Formula & Space group & Case & Theory & Remark & Result \\
\hline
monoclinic Sr2CoB2O6 & C2/m, No. 12 & La replacing Sr, 1 in 6 & r2SCAN+rVV10 & not the ground state & total spin moment per cell 8 μB; maximum local spin moment 2.464 μB \\
Hf2CN4 & P-3m1 & (10-11) surface, 8.5 Å film & vdW-DF-C09 & - & calculated E_g 2.73 eV \\